transition-state theory on rev-vdW-DF2//r2SCAN+rVV10 run on amorphous SiO₂ surface bearing 4.1 OH groups per nm², reaction [C11H19O2]* + Mo(CO)6 → [C11H19O2]Mo(CO)5* + CO at a full inhibitor layer of 2,2,6,6-tetramethyl-3,5-heptanedione (enol) (bound by Hthd + OH* → C11H19O2* + H2O; 1.4 per nm²), less one molecule per cell,, 1.45 nm² cell, gas at 10 Pa (remark: not checked against measurements; from a constrained structure, not a true saddle; one patch of a glass that a learned potential made; other bonds change too; the slab has a lower form; with estimated vibrations) finished: log10 of the net rate per site in s⁻¹, ignoring competing reactions (150 °C) = -25.8, log10 of the net rate per site in s⁻¹, ignoring competing reactions (250 °C) = -21.0, log10 of the net rate per site in s⁻¹, ignoring competing reactions (350 °C) = -17.7
transition-state theory on HSE06-D3(BJ)//r2SCAN+rVV10 run on NH₂/NH-terminated amorphous Si₃N₄ (4.3 NH₂/nm², 4.3 NH/nm²), reaction NMe3 → C3H9N* (in which the surface's N-Si bond parts; NMe3 = trimethylamine), 1.16 nm² cell, gas at 10 Pa (remark: r2SCAN+rVV10 missed its lab check on sticking probabilities; its edge-sharing tetrahedra may be unusually reactive; one patch of a glass that a learned potential made; other bonds change too; the product can fall back, so it assumes a further step that takes 1 s; the slab has a lower form) finished: log10 of the net rate per site in s⁻¹, ignoring competing reactions (150 °C) = -10.9, log10 of the net rate per site in s⁻¹, ignoring competing reactions (250 °C) = -11.3, log10 of the net rate per site in s⁻¹, ignoring competing reactions (350 °C) = -11.7, log10 of the net rate per site in s⁻¹, ignoring competing reactions (450 °C) = -11.9
transition-state theory on rev-vdW-DF2//r2SCAN+rVV10 run on bare Cu(111) slab, reaction Ru(EtCp)2 → Ru(EtCp)* + EtCp* (Ru(EtCp)2 = bis(ethylcyclopentadienyl)ruthenium) at a full inhibitor layer of 1-hexyne (bound by BuCCH → C6H9* + ½ H2; 6.1 per nm²), 1.48 nm² cell, gas at 10 Pa (remark: not checked against measurements; a structure isn't fully relaxed; a surface atom is drawn up, over an unknown barrier; from a constrained structure, not a true saddle; its electronic state is in doubt; the final products' energy is unknown; with estimated vibrations) finished: log10 of the net rate per site in s⁻¹, ignoring competing reactions (150 °C) = -65.2, log10 of the net rate per site in s⁻¹, ignoring competing reactions (250 °C) = -52.9, log10 of the net rate per site in s⁻¹, ignoring competing reactions (350 °C) = -44.4
transition-state theory on optB88-vdW//r2SCAN+rVV10 run on bare Ru(0001) slab, reaction [C2H3O2]* + Ru(dmpd)2 → dmpd* + [C2H3O2]Ru(dmpd)* (Ru(dmpd)2 = bis(2,4-dimethylpentadienyl)ruthenium) at a full inhibitor layer of acetic acid (bound by AcOH → C2H3O2* + ½ H2; 7.6 per nm²), less one molecule per cell,, 1.57 nm² cell, gas at 10 Pa (remark: not checked against measurements; from a constrained structure, not a true saddle; the final products' energy is unknown; with estimated vibrations) finished: log10 of the net rate per site in s⁻¹, ignoring competing reactions (150 °C) = -56.3, log10 of the net rate per site in s⁻¹, ignoring competing reactions (250 °C) = -46.1, log10 of the net rate per site in s⁻¹, ignoring competing reactions (350 °C) = -39.1